Calculated properties

Q: What does PBEsol ΔSCF on HSE06 geometries give for the mean line of the regular O atoms inside the amorphous HfO2 in a stack of GaN(0001)–HfO2 interface structure (remark: one small model of the interface)?
A: The core-level O 1s binding energy (from the valence band maximum of GaN, calibrated to one measured line) is 529.21 eV.

Task: estimate the B2GP-PLYP-D3(BJ)//ωB97X-D3(BJ) result for the fragmentation of an isolated Cr(PF3)3 molecule into Cr(PF3)2⁻ and PF3 upon electron attachment (remark: not checked against measurements; a ground state's spin is unsure).
Answer: thermochemical threshold energy at 0 K -0.20 eV